According to r²SCAN+rVV10, ordered K0.5Na0.5Cl (space group Imma, no. 74) has a computed band gap of 5.62 eV.
At the PBEsol level, LaBi (space group Fm-3m) shows a computed band gap of 0.00 eV. As measured, LaBi (Fm-3m) has a band gap of 0 eV (NaCl type, a metal, no gap).
According to HSE06, In4Cd5Ag2Se12 (space group P2_1, no. 4) has a computed band gap of 1.45 eV.
At the HSE06 level, HgNa2O2 (space group I4/mmm, no. 139) shows a computed band gap of 3.07 eV.
At the r2SCAN level, AuAgMn3 (space group I4mm, no. 107) shows a computed band gap of 0.00 eV.
At the HSE06 level, VCs3Se4 (space group Pnma, no. 62) shows a computed band gap of 2.40 eV.
At the HSE06 level, Ta2SrCl12 (space group Pa-3, no. 205) shows a computed band gap of 4.14 eV.
According to DD-r²SCANH with spin-orbit coupling, TlIBr2 (space group R-3m, no. 166) has a computed band gap of 2.52 eV.
According to HSE06, Li3BiTe3 (space group R-3) has a computed band gap of 2.45 eV.
According to HSE06, BiSbO4 (space group P2/c, no. 13) has a computed band gap of 2.71 eV.
At the HSE06 level, TlCrF4 (space group P4/mmm) shows a computed band gap of 4.74 eV.
According to DD-RSH-CAM with spin-orbit coupling, CaCd2As2 (space group P-3m1) has a computed band gap of 0.96 eV.
According to r2SCAN, InMgHo (space group P-62m, no. 189) (remark: 4f levels left out) has a computed band gap of 0.00 eV.
According to r²SCAN+rVV10, KRh2P2 (space group I4/mmm) has a computed band gap of 0.00 eV.
According to r²SCAN+rVV10, K3BAs2 (space group C2/c, no. 15) has a computed band gap of 1.73 eV.
According to HSE06, ZrO(SO4) (space group C2/c) has a computed band gap of 5.17 eV.